Formula	System	Method	Remark	Result
CH3O/θ-CuAl2(001), Al-terminated surface	in-plane cell area 1.46 nm²	rev-vdW-DF2	not checked against measurements; the surface itself rearranges; may be far too high, as forms that rebuild the surface were set aside	Ē_f per adsorbate (θ = 9.6 nm⁻², zero of energy: CH4(g), H2O(g), H2(g)) -0.19 eV; Ē_f per adsorbate (θ = 10.9 nm⁻², zero of energy: CH4(g), H2O(g), H2(g)) -0.07 eV
C/t-WSi2(112) adlayer system with atomic C on the Si termination	in-plane cell area 1.24 nm²	r2SCAN+rVV10//rev-vdW-DF2	not checked against measurements; the surface itself rearranges	average formation energy per adsorbate at a coverage of 2.4 nm⁻², relative to gas-phase CH4 and H2 2.32 eV; average formation energy per adsorbate at a coverage of 8.0 nm⁻², relative to gas-phase CH4 and H2 2.34 eV; average formation energy per adsorbate at a coverage of 8.8 nm⁻², relative to gas-phase CH4 and H2 2.40 eV; average formation energy per adsorbate at a coverage of 9.6 nm⁻², relative to gas-phase CH4 and H2 2.63 eV
F-covered C54-TiSi2(111) surface with Si termination (atomic F adlayer)	in-plane cell area 1.36 nm²	r2SCAN+rVV10//rev-vdW-DF2	not checked against measurements	integral formation energy per adsorbate at 0.7 nm⁻², referred to gaseous F2 -3.99 eV
OH adlayer/MoSi2(10-11) (hexagonal phase, Si-terminated)	in-plane cell area 1.07 nm²	RPBE//rev-vdW-DF2	not checked against measurements; the surface itself rearranges; at best metastable in rev-vdW-DF2	average formation energy per adsorbate at a coverage of 16.9 nm⁻², relative to gas-phase H2O and H2 -0.43 eV